Calculations on TiAg$_{2}$Al (P4/mmm) (on the lattice of TiCu2Al) with HISS (remark: without LO-TO splitting) yield a top zone-centre optical mode of 351 cm⁻¹.